First-principles data

Compound	Case	Method	Remark	Most stable defect charge state with the Fermi energy at the top of the silicon valence band [e]	q at E_F = E_CBM of Si [e]
an O vacancy with added F near the interface of Al-doped HfO2/SiO2 on Si(001)	0.5 Å into the amorphous SiO2 from interface 2, the first interface of SiO2 with HfO2	TASK	one site in one model; shallow levels aren't counted; the passivant doesn't stay bonded at the defect; includes a wider rearrangement of the stack	1	-1
H interstitial near the Al2O3–Si(001) interface	3.7 Å into Si, measured from interface 1, the upper (001) Si face in contact with Al2O3, 2 Si bonds (q = +1), 1 Si bonds (q = -1)	DFT (r2SCAN)	one site in one model; shallow levels aren't counted; its depth differs with its charge	1	-1
B_Si–H complex near the SiO2/Si(001) interface (model 2)	Si side of interface 1, d = 2.8 Å	DFT (r2SCAN)	one site in one model; shallow levels aren't counted	0.00	-1
Si vacancy with added 3 H near the interface of Si4O5N2 on Si(001)	Si side of interface 1, d = 1.0 Å	TASK	one site in one model; shallow levels aren't counted	1	-1
near-interface Pt–H complex (Pt on the Si site) in Si3N4/Si(001)	Si side of interface 1, d = 3.9 Å	TASK	one site in one model; shallow levels aren't counted	1	-1